Simulation summary

orthorhombic Be₂SnTe₅Zn₂ in Imm2; r²SCAN; mass per unit volume 5.320 g/cm3; mean distance to the closest neighbouring atom 2.564 Å; cell length a 4.191 Å; unit cell dimension b 23.45 Å; c 5.750 Å; avg. NN distance at the Be site (4 neighbors) 2.465 Å